Calculated properties

Formula & Symmetry & System & Theory & Result & experiment \\
\hline
Ba$_{2}$UN$_{2}$S$_{2}$ & No. 139 & - & r²SCAN & ρ 6.45 g/cc; ΔE vs. competing phases 146 meV atom⁻¹; crystal binding energy relative to isolated atoms 5.48 eV atom⁻¹ & - \\
CaAg$_{10}$P$_{2}$ & No. 139 & - & r²SCAN & ρ 8.43 g/cc; crystal binding energy relative to isolated atoms 3.07 eV atom⁻¹; DOS at E$_{F}$ 0.268 per eV per atom & - \\
Hg3Ga2Te5Br2 & P1 & - & r²SCAN+rVV10 & ρ 6.44 g/cc; ΔE vs. competing phases 34 meV atom⁻¹; crystal binding energy relative to isolated atoms 2.36 eV atom⁻¹ & - \\
Sr$_{2}$C$_{2}$I & No. 15 & - & r²SCAN & ρ 4.16 g/cc; ΔE vs. competing phases -31 meV atom⁻¹; crystal binding energy relative to isolated atoms 4.73 eV atom⁻¹; DOS at E$_{F}$ 0.51 per eV per atom & - \\
TaCrH$_{3}$ & No. 129 & NSP calculation & r²SCAN & ρ 10.62 g/cc; crystal binding energy relative to isolated atoms 3.63 eV atom⁻¹; DOS at E$_{F}$ 0.411 per eV per atom & - \\
Y$_{2}$TcSi$_{2}$ & No. 12 & - & r²SCAN & ρ 5.47 g/cc; crystal binding energy relative to isolated atoms 5.57 eV atom⁻¹; DOS at E$_{F}$ 0.464 per eV per atom & - \\
Y$_{3}$CI$_{4}$ & No. 11 & - & r²SCAN+rVV10 & ρ 5.33 g/cc; ΔE vs. competing phases 31 meV atom⁻¹; crystal binding energy relative to isolated atoms 4.64 eV atom⁻¹; DOS at E$_{F}$ 0.30 per eV per atom & - \\
Na$_{2}$BeSbH & No. 160 & - & r²SCAN & ρ 3.03 g/cc; ΔE vs. competing phases 66 meV atom⁻¹; crystal binding energy relative to isolated atoms 2.46 eV atom⁻¹ & - \\
GeO2 & P41212 & - & r²SCAN+rVV10 & ρ 4.14 g/cc; ΔE vs. competing phases 123 meV atom⁻¹; crystal binding energy relative to isolated atoms 5.03 eV atom⁻¹ & GeO2 (amorphous): density = 3.65 g/cm³ (293 K); GeO2 (tetragonal, P42/mnm): cohesive energy = 4.9919 eV per atom (0 K) \\
SrAl$_{2}$O$_{4}$ & No. 173 & - & r²SCAN & ρ 3.55 g/cc; ΔE vs. competing phases 7 meV atom⁻¹; crystal binding energy relative to isolated atoms 6.22 eV atom⁻¹ & - \\
ScGa2AsO6 & P-3 & - & r²SCAN+D4 & ρ 4.97 g/cc; ΔE vs. competing phases 61 meV atom⁻¹ & - \\
Ti2TcPd & Fm-3m & - & GGA-PBE & ρ 8.14 g/cc; ΔE vs. competing phases -23 meV atom⁻¹; crystal binding energy relative to isolated atoms 5.83 eV atom⁻¹; DOS at E$_{F}$ 0.95 per eV per atom & - \\
antiperovskite Mn$_{3}$SnN & No. 221 & - & r²SCAN & ρ 7.24 g/cc; ΔE vs. competing phases -8 meV atom⁻¹; crystal binding energy relative to isolated atoms 3.88 eV atom⁻¹; DOS at E$_{F}$ 0.32 per eV per atom & - \\
Zr$_{2}$SnB$_{2}$ & No. 166 & - & r²SCAN & ρ 7.04 g/cc; ΔE vs. competing phases 79 meV atom⁻¹; crystal binding energy relative to isolated atoms 6.20 eV atom⁻¹; DOS at E$_{F}$ 0.32 per eV per atom & - \\
YAuS2 & P-421m & - & r²SCAN & ρ 6.72 g/cc; ΔE vs. competing phases 128 meV atom⁻¹; crystal binding energy relative to isolated atoms 4.78 eV atom⁻¹ & - \\
ZnInN & No. 129 & - & r²SCAN+rVV10 & ρ 6.22 g/cc; ΔE vs. competing phases 122 meV atom⁻¹; crystal binding energy relative to isolated atoms 3.02 eV atom⁻¹; DOS at E$_{F}$ 0.13 per eV per atom & - \\